HSE06 run on MgO, nitrogen substitutional on oxygen adjacent to a sodium substitutional on magnesium (NO–NaMg), charge 0, spin 1, about C2v symmetry, nucleus: Mg with 5 O at 2.02 to 2.12 Å and 1 N at 2.22 Å, 2.22 Å from the atom with the most spin, mean of 4 alike (remark: the isotropic part lacks core polarization) finished: ²⁵Mg A-tensor eigenvalue closest to zero = 0.76 MHz, principal value of A(²⁵Mg) with the second-largest magnitude = 2.26 MHz, ²⁵Mg HFC principal component Aii (largest in magnitude) = 2.26 MHz
HSE06 run on monoclinic Ga2O3, magnesium substitutional on gallium adjacent to a magnesium substitutional on gallium (MgGa–MgGa), charge +1, spin 3/2, on the Ga site with 6 O at a mean 2.00 Å and the Ga site with 6 O at a mean 2.00 Å, about C1 symmetry, nucleus: Mg with 6 O at 2.01 to 2.15 Å, part of the defect, 3.58 Å from the atom with the most spin (remark: the isotropic part lacks core polarization) finished: ²⁵Mg A-tensor eigenvalue closest to zero = 0.46 MHz, principal value of A(²⁵Mg) with the second-largest magnitude = 0.61 MHz, ²⁵Mg HFC principal component Aii (largest in magnitude) = 0.70 MHz
HSE06 run on C in Fd-3m, Al on C's site next to Mg on C's site, charge 0, spin 1/2, about Cs symmetry, nucleus: Mg with 9 C at 1.82 to 2.09 Å and 1 Al at 2.16 Å, part of the defect, 3.59 Å from the atom with the most spin (remark: the isotropic part lacks core polarization) finished: ²⁵Mg A-tensor eigenvalue closest to zero = 0.10 MHz, principal value of A(²⁵Mg) with the second-largest magnitude = 2.14 MHz, ²⁵Mg HFC principal component Aii (largest in magnitude) = 2.29 MHz